Calculated properties

## Pt5PdZn4 (P4/mmm)
BEEF-vdW results
heat of formation: -0.45 eV per atom

## rhombohedral Zn4Se3 (R-3m)
BEEF-vdW results
remark: doubtful: it includes the strain energy of another functional's geometry
heat of formation: -0.21 eV per atom

## orthorhombic PuSn2 (Cmmm)
MS1 results
remark: doubtful: it includes the strain energy of another functional's geometry
heat of formation: -0.35 eV per atom

## orthorhombic Zr2C3 (Cmcm)
PBEsol results
heat of formation: -0.14 eV per atom

## cubic Pd3Ga7 (Im-3m)
LAK results
remark: doubtful: it includes the strain energy of another functional's geometry
heat of formation: -0.30 eV per atom

## monoclinic Ga3AlN2As2 (Pm)
LDA results
remark: doubtful: it includes the strain energy of another functional's geometry
heat of formation: -0.41 eV per atom

## AsS2 (P-3m1)
LDA results
heat of formation: -0.12 eV per atom

## hexagonal TiMo2TaS8 (P-6m2)
rev-vdW-DF2 results
heat of formation: -1.13 eV per atom

## monoclinic Cu2PbSeS2 (Cc)
SOGGA results
heat of formation: -0.20 eV per atom

## monoclinic Lu6P2SbAs3 (Cm)
BEEF-vdW results
remark: doubtful: it includes the strain energy of another functional's geometry
heat of formation: -1.34 eV per atom

## trigonal Cd5Hg3S8 (P3m1), P3m1 order with 25% unlike pairs
BEEF-vdW results
heat of formation: -0.45 eV per atom

## Hf4NbN4 (I4/m)
HSE06 results
heat of formation: -1.56 eV per atom

## tetragonal AuCd4 (I4/mmm)
PET-MAD-S 1.6 (machine-learned potential) results
heat of formation: -0.07 eV per atom

## monoclinic Rb2Li4Ac2BiSb3 (Cm)
PBEsol results
heat of formation: -0.77 eV per atom

## WIr5 (Amm2)
BLYP results
remark: doubtful: it includes the strain energy of another functional's geometry
heat of formation: -0.12 eV per atom

## orthorhombic Co5Pb (Cmmm)
MACE-MPA-0 (machine-learned potential) results
heat of formation: 0.29 eV per atom